Calculated properties

Q: What does DFT-r2SCAN give for tetragonal tin oxide (Sn13O24) (space group P42/m)?
A: The mean atomic volume is 13 A^3/atom.

Task: estimate the r2SCAN+rVV10 result for trigonal indium gallium selenide (InGa3Se4) (space group P3m1).
Answer: mean atomic volume 26 A^3/atom